Task: estimate the PBEsol on r2SCAN geometries result for La impurity in Al3Sc [#221] (rich limits set by the pure elements or spontaneous vacancies, ignoring other compounds) (remark: the same calculation in r2SCAN missed its lab check).
Answer: equilibrium activation energy for diffusion by the Al vacancy mechanism, relative to its most stable site (Al-rich limit) 5.96 eV and equilibrium activation energy Q for diffusion via Al vacancies in the Sc-rich limit, measured from its lowest-energy site 2.80 eV

Task: estimate the DFT-r2SCAN result for Na impurity in TiAl3 [#139] (rich limits set by the pure elements or spontaneous vacancies, ignoring other compounds) (remark: this method missed its lab check; this route is in doubt).
Answer: equilibrium activation energy Q for diffusion via Al vacancies in the Ti-rich limit, measured from its lowest-energy site 3.08 eV and equilibrium activation energy for diffusion by the Al vacancy mechanism, relative to its most stable site (Al-rich limit) 5.04 eV

Task: estimate the RPBE on r2SCAN geometries result for dissolved Mg in CuAl2 [I4/mcm] (rich limits set by the pure elements or spontaneous vacancies, ignoring other compounds) (remark: the same calculation in r2SCAN missed its lab check; this route is in doubt).
Answer: equilibrium activation energy Q for diffusion via Al vacancies in the Cu-rich limit, measured from its lowest-energy site 1.55 eV and equilibrium activation energy for diffusion by the Al vacancy mechanism, relative to its most stable site (Al-rich limit) 1.77 eV